Computed values

Compound  Case  Theory  Remark  Closest H···O contact, H of the molecule to O of the surface [Å]  Height of the precursor Ru atom above the topmost heavy atom of the undisturbed layer [Å]  net Bader charge on the adsorbed molecule [e]
amorphous SiO2 with 4.1 OH per nm²  bis(ethylcyclopentadienyl)ruthenium adsorbed on a full inhibitor layer of butanoic acid (bound by nPrCOOH + OH* → C4H7O2* + H2O; 3.4 per nm²), 1.45 nm² cell  r²SCAN+rVV10  one patch of a glass that a learned potential made; the slab has a lower form  2.49  -0.2  0.02